First-principles data

Q: What does r2SCAN with the coupling to phonons give for ScMgNb (space group P4/nmm, tetragonal) (spin-orbit: if heavy)?
A: The linear specific heat coefficient γel (r2SCAN, incl. any SOC correction) is 7.07 mJ/(mol K²).

Task: estimate the r2SCAN with the coupling to phonons result for DyRhSi (space group Pnma, orthorhombic).
Answer: linear specific heat coefficient γel (r2SCAN, incl. any SOC correction) 4.29 mJ/(mol K²)

Task: estimate the Eliashberg theory (on r2SCAN's linear response, with PBEsol's spin-orbit correction) result for ScTaRu2 (space group Fm-3m, cubic).
Answer: linear specific heat coefficient γel (r2SCAN, incl. any SOC correction) 0.90 mJ/(mol K²), superconducting transition temperature from anisotropic Eliashberg theory in r2SCAN, including any correction for spin-orbit coupling 0.0 K, λep (r2SCAN, with any SOC correction) 0.06, isotropic Eliashberg Tc (r2SCAN, SOC-corrected where applicable) 0.0 K, λ⟨ω²⟩ 30.8 meV² and logarithmic moment ω_log of the Eliashberg spectral function at the r2SCAN level, after any spin-orbit correction 21.1 meV

Task: estimate the r2SCAN with the coupling to phonons result for Sc2NiGaSi5 (space group Amm2, orthorhombic).
Answer: linear specific heat coefficient γel (r2SCAN, incl. any SOC correction) 11.78 mJ/(mol K²)

Task: estimate the r2SCAN with the coupling to phonons result for LaCuGe2 (space group Cmcm).
Answer: linear specific heat coefficient γel (r2SCAN, incl. any SOC correction) 3.61 mJ/(mol K²)

Q: What does r2SCAN with the coupling to phonons give for Ni3RuSi2 (space group P21/m, monoclinic) (spin-orbit: if heavy)?
A: The linear specific heat coefficient γel (r2SCAN, incl. any SOC correction) is 12.93 mJ/(mol K²).

Task: estimate the r2SCAN with the coupling to phonons result for CaNi6Si4 (space group P-6m2, hexagonal).
Answer: linear specific heat coefficient γel (r2SCAN, incl. any SOC correction) 15.60 mJ/(mol K²)

Q: What does r2SCAN with the coupling to phonons give for Ni4CuAl3 (space group P4/mmm)?
A: The linear specific heat coefficient γel (r2SCAN, incl. any SOC correction) is 10.88 mJ/(mol K²).

Task: estimate the Eliashberg theory (on r2SCAN's linear response, with PBEsol's spin-orbit correction) result for Sc5Sb4Te (space group Immm).
Answer: linear specific heat coefficient γel (r2SCAN, incl. any SOC correction) 7.05 mJ/(mol K²), superconducting transition temperature from anisotropic Eliashberg theory in r2SCAN, including any correction for spin-orbit coupling 0.0 K, total EPC strength 0.14, Tc (isotropic Migdal–Eliashberg) 0.0 K, λ × mean-squared phonon energy from r2SCAN (SOC correction included, if any) 66 meV² and logarithmic moment ω_log of the Eliashberg spectral function at the r2SCAN level, after any spin-orbit correction 18.7 meV

Task: estimate the Eliashberg theory (on r2SCAN's linear response, with PBEsol's spin-orbit correction) result for La2ZnSb4 (space group P-4m2, tetragonal).
Answer: linear specific heat coefficient γel (r2SCAN, incl. any SOC correction) 9.12 mJ/(mol K²), superconducting transition temperature from anisotropic Eliashberg theory in r2SCAN, including any correction for spin-orbit coupling 1.5 K, λep (r2SCAN, with any SOC correction) 0.40, isotropic Eliashberg Tc (r2SCAN, SOC-corrected where applicable) 0.2 K, clean-limit λL (r2SCAN, SOC-corrected where applicable) 55 nm and intrinsic coherence length ξ0 (r²SCAN, SOC-corrected where applicable) 3550 nm

Q: What does r2SCAN with the coupling to phonons give for TiCuAl2 (space group P4/mmm, tetragonal)?
A: The linear specific heat coefficient γel (r2SCAN, incl. any SOC correction) is 4.73 mJ/(mol K²).

Task: estimate the r2SCAN with the coupling to phonons result for Pd5Ge2 (space group C2/c, monoclinic).
Answer: linear specific heat coefficient γel (r2SCAN, incl. any SOC correction) 7.41 mJ/(mol K²)